| compound | space group | case | theory | remark | highest Γ-point phonon frequency [1/cm] |
|---|---|---|---|---|---|
| LiYAuTl | F-43m | - | vdW-DF | without LO-TO splitting | 300 |
| MnNi$_5$ | Cmmm, no. 65 | strained +1.12% in shear between [100] and [010] | DFT (r2SCAN) | without LO-TO splitting | 289 |
| CaMoN$_2$ | P6$_3$/mmc, no. 194 | - | DFT (r2SCAN) | without LO-TO splitting | 776 |
| LuAl$_2$Si$_2$ | P$\bar{3}$m1, no. 164 | +1.6% (0001) biaxial strain, out-of-plane dimension fixed | hybrid DFT (HSE06) | without LO-TO splitting | 370 |
| H3BOF4 | P-1 | at 6 GPa | PET-OMAD-S+D3(BJ) (machine-learned potential) | without LO-TO splitting | 3136 |
| Ir$_5$Si | Cmmm, no. 65 | with the lattice vectors of Co$_5$Si | DFT (r2SCAN) | without LO-TO splitting | 471 |
| ZrWS$_3$Te | P3m1, no. 156 | - | rVV10 | without LO-TO splitting | 349 |
| Tl$_2$Ga$_2$AlAs$_5$ | I$\bar{4}$m2, no. 119 | - | DFT-PBEsol | without LO-TO splitting | 347 |